According to HSE06, gallium-site vanadium in InGaZnO4 [P2/m] (ordered cation arrangement, most stable geometry at each charge q) (remark: the supercell may bias an open shell's anisotropy; not checked against measurements) has a (+2/+1) charge transition level above the VBM at -1.5% hydrostatic volume change of 1.486 eV, a (+2/+1) charge transition level above the VBM at +1.5% hydrostatic volume change of 1.597 eV, a Fermi level above E_V at which the stable charge state changes between +2 and +1, with -2% biaxial strain in the (001) plane of 1.622 eV, a Fermi level above E_V at which the stable charge state changes between +2 and +1, with +2% biaxial strain in the (001) plane of 1.480 eV, a thermodynamic transition level ε(+2/+1) relative to the valence band maximum, uniaxial stress along [100] giving -1% strain of 1.541 eV and a thermodynamic transition level ε(+2/+1) relative to the valence band maximum, uniaxial stress along [100] giving +1% strain of 1.539 eV. According to transition-state theory on r2SCAN+rVV10, bis(cyclopentadienyl)ruthenium adsorbed on a-HfO2 with an OH site density of 6.7 sites/nm² (1.19 nm² surface unit cell, gas-phase pressure of 10 Pa) (remark: not checked against measurements; one patch of a glass that a learned potential made) has a lg θ_eq for molecular adsorption at 250 °C, with no reactions considered of -2.9.